DFT results

crystal; space group; case; functional; remark; result
CuFeHf2O6; No. 146; -; PBE; without LO-TO splitting; highest optical phonon frequency at Γ 626 cm⁻¹
YLuSi2O7; No. 5; ε_biax = +1.6% in the (001) plane, all other strains zero; vdW-DF2; -; electron band mass 0.51 m₀